| Crystal | System | Functional | Remark | Result |
|---|---|---|---|---|
| pristine AlN(10-10) | surface Al atom (bonded to 3 N, and to F of the adsorbate; 0.8 Å below the adsorbate-free surface's top heavy atom; one of 3 alike) beside reacted F2 (split into 2 × F (on Al)), areal coverage of 1.08 per square nanometer | r2SCAN on r2SCAN+rVV10 geometries | other products may be lower | Bader atomic charge q(Al) in the electronic ground state 2.43 e; Bader charge on Al in the core-hole state, including the charge of the hole 2.77 e; range (max − min) of Al 2p3/2 shifts over like atoms in the initial-state approximation 0.20 eV |
| (0001) face of hexagonal-phase La2O3 after hydroxylation, with OH at an areal density of 10.0 nm⁻² | Al atom (in AlClHO; bonded to O and Cl, and to 2 O of the surface) of the adsorbed product of the step O-AlCl2* + H2O → O-AlCl(OH)* + HCl (earlier: AlCl3 monomer binds at O-H and loses Cl as HCl), areal coverage of 0.83 per square nanometer | r2SCAN on r2SCAN+rVV10 geometries | one of several forms of this termination; the surface is metastable, as it has a lower form; the product may have lower forms | Bader atomic charge q(Al) in the electronic ground state 2.45 e |